Computed values

* SiWO₄ in Cmmm: RPBE formation enthalpy -1.9 eV atom⁻¹
* CHf₂O₆ in C222: MACE-MPA-0 (machine-learned potential) formation enthalpy -2.6 eV atom⁻¹
* GdGaAl₄ in P6₃22: PBE+U formation enthalpy -0.3 eV atom⁻¹
* CoCu₃Al in P2₁3: DFT (PBE) formation enthalpy -0.1 eV atom⁻¹
* Ga6PAs2Sb3 in Pm: DFT (PBE) formation enthalpy -0.2 eV atom⁻¹
* RuNi in P3m1: RPBE (remark: doubtful: it includes the strain energy of another functional's geometry) formation enthalpy 0.1 eV atom⁻¹
* TiNbS₄ in Cmmm: DFT (PBE) formation enthalpy -1.1 eV atom⁻¹
* Ga₃N₂P in P3m1: MACE-MPA-0 (machine-learned potential) formation enthalpy -0.3 eV atom⁻¹
* Ir₃NiSi₄ in R3: revTPSS (remark: doubtful: it includes the strain energy of another functional's geometry) formation enthalpy -0.7 eV atom⁻¹
* GdCuZn in Imm2: PET-OMat-S (machine-learned potential) formation enthalpy -0.3 eV atom⁻¹
* GaBN₂ in Pmm2: vdW-DF formation enthalpy -0.6 eV atom⁻¹
* SnBiF in P3m1: PET-MAD-S 1.6 (machine-learned potential) (remark: doubtful: it includes the strain energy of another functional's geometry) formation enthalpy -0.7 eV atom⁻¹
* cubic vanadium mononitride: DFT (PBEsol) formation enthalpy -1.2 eV atom⁻¹ [lab value: formation enthalpy = -218 kJ/mol (face centred cubic)]
* Li₄FeF₇ in F-43m: DFT (r2SCAN) (remark: doubtful: it includes the strain energy of another functional's geometry) formation enthalpy -2.9 eV atom⁻¹
* B₆N₅P in R32: PET-OMat-S (machine-learned potential) (remark: doubtful: it includes the strain energy of another functional's geometry) formation enthalpy -0.8 eV atom⁻¹
* SrCuMnF₇ in C2: PBE+U formation enthalpy -2.9 eV atom⁻¹